Computed values

AbC AbC-stacked ZrSSe/ZrS2 heterobilayer with ZrSSe on top, ordered S-Zr-Se from the bottom, stacking listed bottom to top, anions in uppercase, layers strained to a common in-plane lattice constant / LDA (remark: not checked against measurements) / valence-band maximum (VBM) vs. vacuum above the slab -5.885 eV / E_CBM − E_vac (top side) -5.599 eV